BaFe$_2$S$_3$ (Cmcm) (strained +1.5% in shear between [100] and [001]) was studied in AM05, where its density of states within about 0.4 eV of the Fermi level equals 0.627 states/eV per atom.
Ni$_4$GeSi$_3$ (P2$_1$/m) (in the Pt$_4$GeSi$_3$ lattice) was studied in TPSS, where its density of states within about 0.4 eV of the Fermi level equals 0.400 states/eV per atom.
TaMo$_3$S$_6$Se$_2$ (Pm) (ε$_{biax}$ = +2% in the (001) plane, all other strains zero) was studied in optB88-vdW (remark: doubtful), where its density of states within about 0.4 eV of the Fermi level equals 0.244 states/eV per atom.
TiMoSSe$_3$ (P3m1) (-2% biaxial strain parallel to (0001)) was studied in GFN1-xTB (tight binding) (remark: doubtful: it relaxed to a cell whose proportions differ from the given one's by over 8%), where its density of states within about 0.4 eV of the Fermi level equals 0.444 states/eV per atom, its energy relative to the unstrained cell equals 6.389 meV/atom and its mean in-plane stress, positive in tension equals -3.043 GPa.
Within LDA, Tl4AgInH8 (Cmmm) is found to have a density of states within about 0.4 eV of the Fermi level of 0.185 states/eV per atom.
Within PBEsol, Ti$_2$TaNbCo$_8$ (R3m) (P = 2.5 GPa) is found to have a density of states within about 0.4 eV of the Fermi level of 1.394 states/eV per atom.
Within r2SCAN, Nb2VN3 (C2/m) is found to have a density of states within about 0.4 eV of the Fermi level of 0.256 states/eV per atom.
Within PBE+D3(BJ), In$_4$O$_3$ (P2$_1$/m) is found to have a density of states within about 0.4 eV of the Fermi level of 0.083 states/eV per atom.